Computed values

DFT-r2SCAN predicts that Nb on Si's site at the Si core of the 30° Shockley partial in SiC (space group F-43m) (Burgers vector 1/6⟨112⟩, line along ⟨110⟩, glide plane (111), core structure: glide set, with its core atoms paired along the line, one defect per 12.3 Å of line) has a dNN(Nb), bulk, q = +1 of 2.02 Å and a Löwdin charge of Nb in the bulk, charge state +1 of 1.21 e.